Calculated properties

Q: What does GGA-PBEsol give for Ti₂S₃O (Amm2)?
A: The longest O–neighbour distance in the first coordination sphere is 2.038 Å.

Q: What does GGA-PBEsol give for Mg₂CrMoO₈ (Amm2) (-1.5% strain applied along the [100] axis)?
A: The longest O–neighbour distance in the first coordination sphere is 1.793 Å and the mean transverse strain ε_trans is 0.269 %.

Task: estimate the GGA-PBE result for In2O3 (Pbca) (+1.5% biaxial strain in the (001) plane).
Answer: longest O–neighbour distance in the first coordination sphere 2.333 Å and perpendicular strain ε_⊥ along the (001) normal -1.471 %

Task: estimate the DFT-LDA result for BaPbZr₂O₆ (Pmm2) ((001) biaxial strain, ε = +1.5%).
Answer: longest O–neighbour distance in the first coordination sphere 2.125 Å and perpendicular strain ε_⊥ along the (001) normal -1.008 %

Task: estimate the GGA-PBEsol result for Pb₂HfSnO₆ (Pmm2) ((001) biaxial strain, ε = +2.4%).
Answer: longest O–neighbour distance in the first coordination sphere 2.109 Å and perpendicular strain ε_⊥ along the (001) normal -1.578 %

Q: What does GGA-PBEsol give for Si₂As₂O (Cmc2₁) ((100) biaxial strain, ε = -2.25%)?
A: The longest O–neighbour distance in the first coordination sphere is 1.674 Å and the perpendicular strain ε_⊥ along the (100) normal is 0.576 %.

Q: What does GGA-PBE give for ordered Sn₀.₅Ge₀.₅O₂ (Pmn2₁) ((010) biaxial strain, ε = -3%)?
A: The longest O–neighbour distance in the first coordination sphere is 2.115 Å.

Task: estimate the GGA-PBEsol result for Pb₂ZrSnO₆ (Amm2) ((100) biaxial strain, ε = -2.25%).
Answer: longest O–neighbour distance in the first coordination sphere 2.109 Å and perpendicular strain ε_⊥ along the (100) normal 1.601 %

Task: estimate the GGA-PBE result for Ruddlesden–Popper Li₂SrNb₂O₇ (Cmcm) ((001) biaxial strain, ε = +1.5%).
Answer: longest O–neighbour distance in the first coordination sphere 2.265 Å and perpendicular strain ε_⊥ along the (001) normal -0.953 %

Task: estimate the GGA-PBE result for SnSi₂O₆ (C2) ((001) biaxial strain, ε = -2.4%).
Answer: longest O–neighbour distance in the first coordination sphere 1.652 Å and perpendicular strain ε_⊥ along the (001) normal 1.076 %

Q: What does GGA-PBE give for TiO2(B) (C2/m) (+1.6% biaxial strain in the (001) plane)?
A: The longest O–neighbour distance in the first coordination sphere is 2.167 Å and the perpendicular strain ε_⊥ along the (001) normal is -1.273 %.

Task: estimate the GGA-PBEsol result for TaOTe (Pmn2₁) (under 2.5 GPa).
Answer: longest O–neighbour distance in the first coordination sphere 2.042 Å and volume change -1.990 %